First-principles data

We ran HSE03 on a 2D form of MgNiClBr<sub>3</sub> and found that its net magnetic moment μ is 0.33 μB per atom. When sinoite (disilicon dinitride oxide) (biaxially strained by +1.2% in the (010) plane) is calculated with mBJ, the electron band mass is 0.47 m_0. When B2 NiGa (Pm-3m) is calculated with DFT (PBEsol), the electronic DOS in a window of about ±0.2 eV centered on the Fermi energy is 0.428 states/eV per atom, the arithmetic mean of the Voigt and Reuss shear moduli is 49.59 GPa, the VRH Young's modulus is 136.2 GPa, the c<sub>11</sub> is 204.5 GPa, the c<sub>12</sub> is 167.1 GPa and the c<sub>44</sub> is 92.98 GPa. When orthorhombic KLaHf<sub>2</sub>O<sub>6</sub> (Amm2) is calculated with HSE06@PBE, the calculated E<sub>g</sub> is 5.42 eV. When trigonal Ga<sub>2</sub>AlN<sub>3</sub> (P3m1) (+4.5% shear deformation between [1-100] and [0001]) is calculated with DFT-LDA, the electron band mass is 0.20 m_0. We ran DFT (PBE) on trigonal InGa<sub>2</sub>B<sub>3</sub>N<sub>6</sub> (P3m1) (external pressure of 3 GPa) and found that its hole eff. mass (directional harmonic avg.) is 0.994 m_0. We ran DFT (PBEsol) on MgHf2O5 (Cmcm) (+1% biaxial strain in the (010) plane) and found that its strain energy per atom is 1.941 meV atom⁻¹ and its average in-plane stress (tensile positive) is 2.649 GPa. We ran PET-OMat-S (machine-learned potential) on rhombohedral GaAlSb<sub>2</sub> (R3m) and found that its bulk modulus is 48 GPa.